Computed values

the third transition state in the aqueous cleavage of the In-As bond of In(OH)2(H2O)-AsH2 (a cluster model of InAs) by HF, 3 further explicit waters, etchant at 1 mol/L, a path on which the metal first binds the new group; at this point: In-As breaks | ωB97M-V/SMD//B3LYP-D4 | In-As Wiberg bond order (bond to the leaving group) 0.10